DFT results

At the PBEsol ΔSCF on r2SCAN+rVV10 geometries level, an N atom (bonded to 2 C and Al; accepting an H bond from O; one of 3 alike) of intact adsorbed Al(NMe2)3 on α-Al2O3 (0001) (hydroxylated, bridging OH: 15.3 nm⁻²) (adsorption density 0.73 nm⁻²) (remark: its lab check passed, but had no case like this) shows an EB(N 1s) (adsorbate-free surface E_vac = 0, calibrated to one experimental line) of 401.89 eV.

At the PBEsol ΔSCF on r2SCAN+rVV10 geometries level, a surface N atom (bonded to H and Si, and to Sn of the adsorbate; donating an H bond to N; level with the adsorbate-free surface's top heavy atom) beside the adsorbed product of the step N-H* + Sn(NMe2)4 → N-Sn(NMe2)3* + HNMe2 on (101)-oriented α-cristobalite SiO2 with 4.9 × 10¹⁴ surface NH2 groups/cm² (adsorption density 0.61 nm⁻²) (remark: its lab check passed, but had no case like this; one of several forms of this termination; the surface is metastable, as it has a lower form; the product may have lower forms) shows an EB(N 1s) (adsorbate-free surface E_vac = 0, calibrated to one experimental line) of 401.86 eV.